Calculated properties

| formula | symmetry | case | method | remark | result |
|---|---|---|---|---|---|
| Si₂SnGe | Cc, no. 9 | +1% uniaxial strain parallel to [001] | HSEsol | without LO-TO splitting | top optical phonon 493 cm⁻¹ |
| rhenium nitride tetrachloride | I4, no. 79 | at a pressure of 4 GPa | rVV10 | - | volume 19.9 Å³ per atom |